First-principles data

HfZrCSb (space group P-3m1, trigonal), neutral vacancy on the Hf sublattice, 32 atoms per supercell, pure elements as reference | GGA-PBEsol | formation energy E_f: 3.92 eV
Nb4NiAs (space group P4/mcc, tetragonal), neutral As on the Ni site, 24 atoms per supercell, pure elements as reference | HSE (remark: doubtful: it includes the strain energy of another functional's geometry) | formation energy E_f: -1.72 eV
Pd6Au5In (space group Immm, orthorhombic), neutral vacancy on the Pd sublattice (next to 6 Au, 2 In and 4 Pd), 36 atoms per supercell, pure elements as reference | SevenNet-0 (machine-learned potential) | formation energy E_f: 0.81 eV
Zr3AlC (space group Cmcm, orthorhombic), neutral C interstitial, 30 atoms per supercell, pure elements as reference | GGA-PBEsol | formation energy E_f: -0.29 eV